Na2Sr3LaCuZn4Si5 in R3m, no. 160 by r²SCAN+rVV10 -> bulk modulus 48 GPa
strontium selenogallate (SrGa2Se4) in Fddd, no. 70 by DFT-r2SCAN -> bulk modulus 36 GPa